{"formula": "AlAs2Ga5Sb4", "sg": "Pmm2", "case": "bismuth atom occupying an antimony lattice site (Bi_Sb) (site 4 of 4), 1 in 8", "xc": "vdW-DF", "computed gap between filled and empty levels [eV]": 0.085}
{"formula": "YScTa2O8", "sg": "C2", "case": "N substituting for O (site 4 of 4), 1 in 16", "xc": "DD-r2SCANH", "computed gap between filled and empty levels [eV]": 3.112, "net spin moment of the cell [μB]": 1, "largest spin moment on one atom [μB]": 0.561}
{"formula": "As5Ga7Sb2", "sg": "Cm", "case": "silicon atom occupying an antimony lattice site (Si_Sb) (site 1 of 2), 1 in 6", "xc": "DFT-PBEsol", "computed gap between filled and empty levels [eV]": 0.000}
{"formula": "AtLaNiO6", "sg": "P312", "xc": "DFT-HSE06", "computed gap between filled and empty levels [eV]": 1.304}
{"formula": "Al4O7Sr", "sg": "C2/c", "case": "arsenic atom occupying an oxygen lattice site (As_O) (site 1 of 4), 1 in 28", "xc": "DFT-HSE06", "computed gap between filled and empty levels [eV]": 1.800, "net spin moment of the cell [μB]": 1, "largest spin moment on one atom [μB]": 0.349}
{"formula": "ordered Ga0.875Al0.125As", "sg": "R3", "case": "titanium atom occupying a gallium lattice site (Ti_Ga) (site 3 of 3), 1 in 14", "xc": "DFT-HSE06", "computed gap between filled and empty levels [eV]": 0.568, "net spin moment of the cell [μB]": 1, "largest spin moment on one atom [μB]": 0.890}
{"formula": "AlAs2In2Sb", "sg": "Cm", "case": "selenium atom occupying an arsenic lattice site (Se_As) (site 2 of 4), 25% Se", "xc": "DFT-PBEsol", "computed gap between filled and empty levels [eV]": 0.000}
{"formula": "LT-GePtTi", "case": "lutetium atom occupying a platinum lattice site (Lu_Pt), 12.5% Lu", "xc": "HLE16", "remark": "doubtful: the cells may differ in a second way, such as a distortion that only some of them made, so their differences needn't come from the stated change", "computed gap between filled and empty levels [eV]": 0.074}
{"formula": "ordered Ge0.5Si2.5N4", "sg": "I-4", "case": "neutral missing nitrogen atom (v_N) (next to 3 Si), 28-atom cell", "xc": "DD-r2SCANH", "computed gap between filled and empty levels [eV]": 2.033, "net spin moment of the cell [μB]": 1, "largest spin moment on one atom [μB]": 0.229}
{"formula": "As6In8PSb", "sg": "Cm", "xc": "DFT-PBEsol", "computed gap between filled and empty levels [eV]": 0.000}
{"formula": "Bi2In2Se5", "sg": "P-3m1", "case": "neutral missing selenium atom (v_Se) (next to 3 Bi), 36-atom cell", "xc": "r2SCAN+D3(BJ)-ATM", "computed gap between filled and empty levels [eV]": 0.019}
{"formula": "Al2AsGa2P3", "sg": "Cmm2", "case": "neutral aluminum-on-arsenic antisite (Al_As), 32-atom cell", "xc": "DFT-r2SCAN", "computed gap between filled and empty levels [eV]": 0.000}
{"formula": "GeO5Sc2", "sg": "C2/c", "case": "neutral missing scandium atom (v_Sc) (site 3 of 3), 48-atom cell", "xc": "HISS", "computed gap between filled and empty levels [eV]": 3.353, "net spin moment of the cell [μB]": 3, "largest spin moment on one atom [μB]": 0.865}
{"formula": "Ge2N8SiZr3", "sg": "Imm2", "case": "neutral missing nitrogen atom (v_N) (next to 1 Ge and 3 Zr), 28-atom cell", "xc": "DFT-PBEsol", "remark": "doubtful: the moment doesn't fit the electron count, so bands are partly filled on this k-mesh", "computed gap between filled and empty levels [eV]": 0.000}
{"formula": "trigonal H3Lu", "xc": "DFT-HSE06", "computed gap between filled and empty levels [eV]": 0.032}
{"formula": "K4O5Rh", "sg": "I4", "case": "neutral copper interstitial (Cu_i), 30-atom cell", "xc": "DD-PBE0", "computed gap between filled and empty levels [eV]": 1.603, "net spin moment of the cell [μB]": 8, "largest spin moment on one atom [μB]": 1.318}
{"formula": "FrNa2P", "sg": "Pmmn", "case": "C substituting for P, 1 in 8", "xc": "DFT-r2SCAN", "computed gap between filled and empty levels [eV]": 0.000}
{"formula": "MoSe2Te4W2", "sg": "P-6m2", "case": "niobium atom occupying a molybdenum lattice site (Nb_Mo), 1 in 4", "xc": "DFT-HSE06", "computed gap between filled and empty levels [eV]": 0.000}
{"formula": "ordered Ge0.75Si0.25C", "sg": "P-6m2", "case": "neutral missing germanium atom (v_Ge) (site 2 of 2), 32-atom cell", "xc": "r2SCAN+rVV10", "computed gap between filled and empty levels [eV]": 0.000}
{"formula": "Cd2F5K", "sg": "Immm", "case": "sulfur atom occupying a fluorine lattice site (S_F) (3-fold site), 1 in 20", "xc": "PBEsol0", "computed gap between filled and empty levels [eV]": 2.703, "net spin moment of the cell [μB]": 1, "largest spin moment on one atom [μB]": 0.640}
{"formula": "BaPtSr", "sg": "F-43m", "case": "copper atom occupying a platinum lattice site (Cu_Pt), 1 in 8", "xc": "DFT-PBEsol", "computed gap between filled and empty levels [eV]": 0.000}
{"formula": "MgRa2Sb2", "sg": "Ibam", "case": "tin atom occupying an antimony lattice site (Sn_Sb), 1 in 12", "xc": "r2SCAN+rVV10", "computed gap between filled and empty levels [eV]": 0.265}
{"formula": "Sb2SnTe4", "sg": "R-3m", "case": "ruthenium atom occupying an antimony lattice site (Ru_Sb), 1 in 8", "xc": "DFT-PBEsol", "computed gap between filled and empty levels [eV]": 0.000}
{"formula": "PTa", "sg": "I41md", "case": "hafnium atom occupying a tantalum lattice site (Hf_Ta), 1 in 18", "xc": "DFT-PBEsol", "computed gap between filled and empty levels [eV]": 0.000}